First-principles data

A Ga atom (neighbours O at 1.84, 1.86 and 1.88 Å; H at 1.58 Å; nearest metal Ga at 3.22 Å; 1.58 Å from the defect) at an O vacancy holding one H (charge -1; as H on metal; the missing O was bonded to 2 In and 1 Ga; nearest metals Ga at 1.6 Å, In at 2.3 Å, Ga at 3.3 Å, In at 3.6 Å and In at 3.7 Å) in reduced-density amorphous InGaZnO₄ (ρ = 4.75 g cm⁻³) was studied in HSE06 on r2SCAN geometries (remark: such values missed their lab check; a learned potential made the glass; metals trap two of the electrons, and in HSE06 such forms are almost never as stable as charge +1), where its gallium-71 quadrupolar coupling C_Q equals -9.9 MHz and its electric field gradient asymmetry parameter equals 0.72.